* hexagonal Co3Y2Ge in P63/mmc: r2SCAN ⟨μ_spin(Co)⟩ including induced moments 1.18 Bohr magnetons
* tetragonal RuNi2V in P4/mmm: r2SCAN ⟨μ_spin(V)⟩ including induced moments 0.70 Bohr magnetons